Simulation summary

compound & symmetry & case & method & calculated widest gap in the density of states around E$_F$ [eV] & calculated E$_{LUMO}$ − E$_{HOMO}$ [eV] \\
\hline
Bi$_2$Ge$_3$O$_9$ & P6$_3$/m, #176 & Se$_\text{Ge}$ center, 1 in every 6 substituted & DSH & 5.456 & 5.456 \\